First-principles data

| compound | method | reactant Mg-C distance to the leaving group [Å] | total Wiberg-Mayer bond order to the dissociating ligand | relaxed bond stiffness (inverse compliance) of the bond being cleaved [N/m] | atoms-in-molecules (AIM) charge on the leaving ligand in the reactant [e] | vertical electronic dissociation energy (unrelaxed fragments) [kJ mol⁻¹] |
|---|---|---|---|---|---|---|
| gas-phase reaction MgEtCl → MgCl + Et | PBE0-D3(BJ) | 2.083 | 0.57 | 158 | -0.72 | 268 |
| gas-phase reaction Mg(iPr)Cl → MgCl + iPr | PBE0-D3(BJ) | 2.099 | 0.56 | 149 | -0.71 | 244 |
| the gas-phase reaction MgEt2 → MgEt + Et | PBE0-D3(BJ) | 2.104 | 0.49 | 148 | -0.77 | 264 |
| gas-phase reaction MgPh2 → MgPh + Ph | PBE0-D3(BJ) | 2.079 | 0.45 | 170 | -0.79 | 311 |
| the gas-phase reaction Mg(nPr)Cl → MgCl + nPr | PBE0-D3(BJ) | 2.086 | 0.57 | 156 | -0.72 | 273 |